Computed values

| Crystal | Space group | System | Theory | Remark | Result |
|---|---|---|---|---|---|
| reaction CoH(tmeda)Cl* + H* → Co(tmeda)Cl* + H2* on Co(0001) | - | tmeda: tetramethylethylenediamine | rev-vdW-DF2 | this method puts whole depositions too far uphill; a pose with a barely broken bond is lower | ΔrE for separately adsorbed species 0.90 eV |
| wet-etch scission of the Si-Si bond of the boron-doped silicon model cluster Si(OH)₃-SiH₂BH₃⁻ by OH⁻ | - | plus 3 explicit H2O, etchant conc. 1 M, proceeding associatively | PBE0-D3(BJ)/SMD//B3LYP-D4 | this method missed its lab check; continuum solvation is poor at so high a charge | G(reactant complex) − G(separated reactants) at 25 °C -4.3 kJ/mol; ΔG_TS1 relative to the sum of the isolated reactants (Si–O bond making, T = 25 °C) 54.8 kJ/mol; free energy ΔG of the reaction intermediate referenced to infinitely separated reactants (adduct, 25 °C) 44.4 kJ/mol; relative Gibbs free energy of transition state 2 at 25 °C (Si–Si bond cleavage and H transfer, separated reactants taken as zero) 80.2 kJ/mol; Gibbs free energy of the product complex relative to the separated reactants at 25 °C -100.9 kJ/mol |
| glassy Al₃O₃N | - | reaction Al-N + NH3 → Al-NH2 + H-N of one molecule with one Al-N bond, reaction at Al having 1 Al–O and 3 Al–N bonds, cleaving a representative 1.91 Å bond to N that is 4-fold coordinated by Al at 87°, 113° and 114° to the cleaved bond | r²SCAN+rVV10 | this method missed its lab check on reaction energies; a learned potential made the glass; other bonds change too; the search is unsure in glasses with a metal; the attacked bond doesn't fully break | reaction free energy ΔG (T = 25 °C, p = 1 bar for each gas) 2.46 eV; reaction free energy ΔG (T = 400 °C, p = 1 bar for each gas) 3.12 eV; reaction free energy ΔG (T = 900 °C, p = 1 bar for each gas) 3.95 eV |
| normal-density SiO₂ continuous random network generated by bond switching | - | reaction Si-O + HBr → Si-Br + H-O of one molecule with one Si-O bond, on average for 3 bonds taken as representative | rev-vdW-DF2 on r²SCAN+rVV10 geometries | the same calculation in r2SCAN+rVV10 missed its lab check on reaction energies; the glass is a bond-switching model; at some sites the attacked bond doesn't fully break | reaction energy relative to the gas-phase molecule and the pristine glass (negative = exothermic) 1.49 eV |
| hydroxylated monoclinic HfO2(001), with 7.6 bridging OH per nm² | - | band of the antisymmetric Hf-O stretch of OH bonded to two Hf (mixed with the bend of OH bonded to two Hf; symmetric Hf-O stretch of OH bonded to two Hf; 3 modes per cell) at the reacting site before the step O-H* + MoO2Cl2 → O-MoO2Cl* + HCl, 1.1 nm² cell | r²SCAN+rVV10 | - | average bond length for the stretching mode 2.151 angstrom; longitudinal interatomic force constant (Cartesian IFC) of the bond 5.0 eV/Å² |
| GaSb | F-43m | Sb primary knock-on atom (PKA), primary knock-on atom with 4 bonds to Ga, directed along [1 0.08 0.09], 55° from head-on with a bonded neighbor, aimed 1.6 Å wide of the Ga atom 4.8 Å ahead, 144-atom system at 0 K | r²SCAN molecular dynamics | - | maximum displacement of the primary knock-on atom after a recoil of 6.91 eV 1.91 angstrom; maximum displacement of the primary knock-on atom after a recoil of 8.29 eV 2.36 angstrom; maximum displacement of the primary knock-on atom after a recoil of 9.95 eV 3.01 angstrom; maximum displacement of the primary knock-on atom after a recoil of 11.9 eV 3.45 angstrom; maximum displacement of the primary knock-on atom after a recoil of 13.1 eV 3.76 angstrom; maximum displacement of the primary knock-on atom after a recoil of 14.3 eV 4.52 angstrom |
| adsorbed iodine atom on a rhodium (111) surface already bearing 1.9 acetylacetonate groups per square nanometer | - | 1.57 nm² cell, acac: acetylacetonate | RPBE//rev-vdW-DF2 | the same calculation in rev-vdW-DF2 missed its lab check on clean surfaces; the clean surface's cell may differ in width | weakening of adsorption relative to the clean surface (positive if weaker) 0.26 eV |
| wurtzite AlN | P6₃mc | point defect Co_Al, total spin moment of 3 μB in the -1 charge state and 2 μB in the -2 charge state | DD-r²SCAN | such values missed their lab check | E(q = -1, Req of q = -2) − E(q = -1, Req of q = -1) 0.70 eV; Huang–Rhys factor on the q = -1 potential energy surface, starting from the q = -2 structure 8.5; effective phonon energy at charge -1, -1/-2 configuration coordinate 74 meV; E(q = -2, Req of q = -1) − E(q = -2, Req of q = -2) 0.65 eV; Huang–Rhys factor on the q = -2 potential energy surface, starting from the q = -1 structure 8.5; effective phonon energy at charge -2, -1/-2 configuration coordinate 67 meV |
| α-Al2O3 | R-3c | Cl on O's site next to La on Al's site, charge 0, spin 1/2, about C1 symmetry, nucleus: La with 8 O at 2.16 to 2.81 Å and 1 Cl at 2.61 Å, part of the defect and with the most spin | r²SCAN on HSE06 geometries | this charge is never the stable one; the isotropic part lacks core polarization | isotropic part of the ¹³⁹La hyperfine tensor 213 MHz; axial component T of the ¹³⁹La A-tensor (A∥ = a_iso + 2T) 18.4 MHz |
| SiO₂ (nitrided) on SiC (4H polytype, polar planes) | - | Si atom (bonded to 4 O at 1.61 to 1.75 Å; 2.5 Å from the defect's centre; 4.6 Å into the amorphous SiO2 from the interface at the Si face (0001) of 4H-SiC) at an O vacancy (charge +1; spin moment 1 μB; 5.4 Å into the amorphous SiO2 from the interface at the C face (000-1) of 4H-SiC) in a stack | PBEsol ΔSCF on HSE06 geometries | atoms' shifts narrowly missed their lab check; one small model of the interface; the carrier is trapped on other atoms nearby; the frozen core made Si's shifts 12% too large in test molecules; not converged with the cell's size | ΔEB^initial(Si 2p) vs. the same atom without the defect 1.38 eV |
| reaction MoF₅(g) + 39/4 SiH₂Cl₂(g) → MoSi₂(s) + 5/4 SiF₄(g) + 13/2 SiHCl₃(g) + 13/2 H₂(g) | - | - | RPBE//rev-vdW-DF2 | this method missed its lab check, putting depositions too far uphill | electronic energy change of the reaction, ΔE -6.55 eV; reaction Gibbs energy at 200 °C with all gaseous species at partial pressures of 1 bar -7.71 eV; reaction Gibbs energy at 300 °C with all gaseous species at partial pressures of 1 bar -7.91 eV; reaction Gibbs energy at 400 °C with all gaseous species at partial pressures of 1 bar -8.12 eV |
| O vacancy near the amorphous HfO₂/amorphous Al₂O₃ interface | - | a-HfO₂ side, 1.9 Å from interface 1, site with 3 Hf nearest neighbors | HISS | one site in one model; a metastable level in HSE06; the glass itself may hold the carrier; the defect moves or rebonds away from this site; a lower structure may be missing; the same calculation in HSE06 missed its lab check | thermodynamic charge-state transition energy (+2/+1) measured from the valence band top of amorphous HfO₂ 6.25 eV |
| non-crystalline In-Ga oxide of metal composition In:Ga = 1:2 | - | In atom (bonded to 5 O and 1 H; to 6 O without the defect; 2.32 Å from the defect) at an O vacancy holding one H (charge +1; as H on metal; the missing O was bonded to 2 In and 1 Ga; nearest metals Ga at 1.7 Å, In at 2.1 Å, In at 2.3 Å, Ga at 3.4 Å and Ga at 3.5 Å) | r2SCAN meta-GGA | not checked against measurements; a learned potential made the glass; without the cell's charged background, about 0.2 eV higher per unit of positive charge; with the core hole its sign may differ | In 1s BE shift (initial state only) vs. mean In BE of the defect-free film 0.68 eV; initial-state chemical shift of the In 1s XPS binding energy from the same atom's defect-free value 0.86 eV |
| a single W adatom on bare RuAl(110) | - | unreacted with the surface | r²SCAN+rVV10 | this method missed its lab check; the program warned about an electronic state; the slab's magnetism may be an artefact | E_bind vs. free atom (> 0 if bound) 6.25 eV |
| a single B adatom on bare Ge(100), with buckled dimers (p(2×2)) | - | - | rev-vdW-DF2 | the same calculation in r2SCAN+rVV10 missed its lab check on barriers; the adatom is metastable, as it's lower once it enters or rearranges the surface; it may sink or react before it hops | hopping diffusion barrier along the second easiest direction 0.634 eV |
| the reaction SiH3CH3* → CH3* + SiH3* on Si-terminated Mo3Si(110) precovered with 5.9 I per nm² | - | 1.35 nm² cell | RPBE//rev-vdW-DF2 | the layer rearranges into a higher form than its reference, and a lower one may exist; it binds differently on the clean surface | TS energy shift, covered minus clean surface, gas-referenced 2.36 eV |
| non-crystalline In-Ga oxide of metal composition In:Ga = 3:1 | - | Ga atom (bonded to 5 O; 2.43 Å from the defect) at an O vacancy (charge 0; the missing O was bonded to 3 In and 1 Ga; nearest metals In at 1.7 Å, In at 2.0 Å, Ga at 2.4 Å, In at 2.7 Å and In at 3.6 Å) | r2SCAN meta-GGA | not checked against measurements; a learned potential made the glass; with the core hole its sign may differ | Ga 1s BE shift (initial state only) vs. mean Ga BE of the defect-free film 0.44 eV; initial-state chemical shift of the Ga 1s XPS binding energy from the same atom's defect-free value 0.31 eV |
| GaN | P6₃mc | V_Ga at the perfect basal screw dislocation, Burgers vector 1/3⟨11-20⟩, line along ⟨11-20⟩, core structure: shuffle set, in the middle of a six-membered ring, one defect per 12.7 Å of line | r2SCAN meta-GGA | this method missed its lab check in Si; the core shifts or is rebuilt, so it depends on the defects' spacing | binding energy to the dislocation (positive = attractive) for a mid-gap Fermi level, charge state 0 at the core and -1 in the bulk 2.99 eV; Eb to the dislocation (q = +3, Eb > 0 attractive) 4.56 eV; Eb to the dislocation (q = +1, Eb > 0 attractive) 3.63 eV; Eb to the dislocation (q = 0, Eb > 0 attractive) 3.19 eV; Eb to the dislocation (q = -1, Eb > 0 attractive) 2.78 eV; Eb to the dislocation (q = -2, Eb > 0 attractive) 2.36 eV |
| BDMADMS precursor on a clean Al(111) surface | - | 0.91 intact molecules per nm² | rev-vdW-DF2 | the same calculation in r2SCAN+rVV10 missed its lab check | adsorption energy (negative if bound) -0.71 eV |
| 3C-CSi | F-43m | point defect W_Si, total spin moment of 0 μB in the +2 charge state and 1 μB in the +1 charge state | DD-r²SCAN | such values missed their lab check | vertical emission energy for radiative capture of an electron by the defect in charge state +2 1.06 eV; optical ionization energy (vertical) for electron detrapping from charge +1 1.73 eV; Eem for hole capture at q = +1 (vertical, if radiative) 0.87 eV; vertical photoionization energy for hole emission from charge state +2 1.54 eV |
| AlNTi₂ | P6₃/mmc | germanium diffusion via vacancies, replacing aluminum, with an aluminum-site vacancy as its partner | RPBE on r²SCAN geometries | not checked against measurements | vacancy–solute binding energy, positive for attraction 0.20 eV |
| pristine (001) facet of monoclinic-phase ZrO₂ | - | ordered monolayer of the alcohol C4H10O (R-OH → RO* + H*, R = butyl, H* on a surface anion), 1-molecule cell, 3.73 molecules/nm² | BEEF-vdW on rev-vdW-DF2 geometries | not checked against measurements; the surface may rebuild to a lower form | ΔE_rxn per molecule (vs uncoated surface + gas, negative if favourable) -1.53 eV |
| amorphous In-Ga oxide (In:Ga = 2:1) | - | O atom (bonded to 1 In and 2 Ga at 1.84 to 2.25 Å), defect-free, quenched sample 4 | LAK on r²SCAN geometries | such values missed their lab check; a learned potential made the glass | oxygen-17 quadrupolar coupling C_Q 4.49 MHz |
| wurtzite CdSe (P6₃mc) with an In-for-Cd substitution of 6.25%, 1.1×10²¹ per cm³ | - | non-SOC calculation, ordered array of charge-neutral dopants, undoped r2SCAN+rVV10 cell parameters | r2SCAN meta-GGA | not checked against measurements | no. of mobile electrons per dopant atom 1 |